First-principles data

CsI2Br (Pnma) by DFT (r2SCAN) => volumetric mass density 4.26 g cm⁻³, energy relative to competing phases -18 meV/atom, E_coh per atom 2.19 eV atom⁻¹
trigonal LiScCu2P2 (P-3m1) by DFT (r2SCAN) => volumetric mass density 4.75 g cm⁻³, energy relative to competing phases -4 meV/atom, E_coh per atom 4.18 eV atom⁻¹, DOS at the Fermi level 0.07 per eV per atom
orthorhombic LiBaBiTe (Imm2) by r²SCAN+rVV10 => volumetric mass density 6.28 g cm⁻³, E_coh per atom 3.52 eV atom⁻¹, DOS at the Fermi level 0.049 per eV per atom
Hg3TaOF5 (P1) by r²SCAN+rVV10 => volumetric mass density 7.64 g cm⁻³, energy relative to competing phases 25 meV/atom, E_coh per atom 4.05 eV atom⁻¹
Cs2Te (Pnma) by r²SCAN+rVV10 => volumetric mass density 4.49 g cm⁻³, energy relative to competing phases -163 meV/atom, E_coh per atom 2.61 eV atom⁻¹ [experiment: density = 4.3 g/cm³ (pycnometric)]
orthorhombic HfNb2Cd (Cmm2) by r²SCAN+rVV10 => volumetric mass density 10.27 g cm⁻³, E_coh per atom 5.34 eV atom⁻¹, DOS at the Fermi level 0.989 per eV per atom
Rb2TaNbO6 (Ima2) by DFT (r2SCAN) => volumetric mass density 5.85 g cm⁻³, E_coh per atom 6.06 eV atom⁻¹
trigonal Na8Pd3As (P3m1), spin polarisation off by DFT (r2SCAN) => volumetric mass density 2.89 g cm⁻³, E_coh per atom 2.15 eV atom⁻¹, DOS at the Fermi level 0.651 per eV per atom
monoclinic K2Zn2O3 (P21/c) by DFT (r2SCAN) => volumetric mass density 4.12 g cm⁻³, energy relative to competing phases 1 meV/atom, E_coh per atom 3.43 eV atom⁻¹
NaNbO2 (P63/mmc) by rev-vdW-DF2 => volumetric mass density 5.60 g cm⁻³, energy relative to competing phases -84 meV/atom
tetragonal Li2IrH2 (I4/mmm) by DFT (r2SCAN) => volumetric mass density 7.70 g cm⁻³, energy relative to competing phases 110 meV/atom, E_coh per atom 3.34 eV atom⁻¹, DOS at the Fermi level 0.21 per eV per atom
monoclinic KCd3Cl7·4H2O (P21/m) by r²SCAN+rVV10 => volumetric mass density 3.17 g cm⁻³, energy relative to competing phases -7 meV/atom, E_coh per atom 3.25 eV atom⁻¹